Simulation summary

According to PET-MAD-S 1.6 (machine-learned potential), trizinc dinitride (space group Fmmm, orthorhombic) (-3.6% uniaxial deformation along [001], cell otherwise fixed) has a strain energy per atom of 17.38 meV per atom and a uniaxial stress (tension positive) of -14.04 GPa.
According to PET-OMat-S (machine-learned potential), CeRu₂As₂ (cerium ruthenium arsenide) (space group I4/mmm, tetragonal) ((001) biaxial strain, ε = +2%) has a strain energy per atom of 9.528 meV per atom and a mean in-plane normal stress in the tension-positive convention of 4.185 GPa.
At the MACE-MPA-0 (machine-learned potential) level, La4CuO7 (space group C2/m) (+1.6% uniaxial strain along [100]) shows a strain energy per atom of 1.458 meV per atom and a uniaxial stress (tension positive) of 1.889 GPa.
At the PET-OMat-S+D3(BJ) (machine-learned potential) level, NbSeSH (space group R3m, rhombohedral) (-4.5% uniaxial deformation along [112̄0], cell otherwise fixed) shows a strain energy per atom of 25.18 meV per atom and a uniaxial stress (tension positive) of -12.08 GPa.